Calculated properties

- CuCl(110) facet, top Cu atom (originally bonded to 3 Cl) carrying 1 N2H4, surface area of 1.60 nm² per cell: r²SCAN+rVV10 (remark: the whole slab distorted, so it may not be the real surface) Bader charge of the Cu atom 0.62 e, total Bader charge of the ligands 0.14 e, outward displacement of the Cu atom 0.44 Å, length of the Cu atom's shortest bond to the surface 2.21 Å, number of the Cu atom's remaining bonds to the surface 3